trigonal ZrSeS (space group P3m1) by the RPA on formation and cohesion (on PBEsol's orbitals) (remark: from hcp Zr) → RPA-calculated E_form -1.61 eV atom⁻¹
hexagonal AlTi2 (space group P63/mmc) by the RPA on formation and cohesion (on PBEsol's orbitals) (remark: from hcp Ti) → RPA-calculated E_form -0.31 eV atom⁻¹
FeSi-type AlPd by the RPA on formation and cohesion (on PBEsol's orbitals) → RPA-calculated E_form -0.94 eV atom⁻¹, atomisation energy per atom within the random phase approximation (RPA) 4.31 eV atom⁻¹ [lab value: AlPd (phase not stated): formation enthalpy = -185 kJ/mol, or -0.958 eV/atom]
cubic ordered ScIn0.5Ga0.5 (space group Fm-3m) by the RPA on formation and cohesion (on PBEsol's orbitals) (remark: from fcc In) → RPA-calculated E_form -0.50 eV atom⁻¹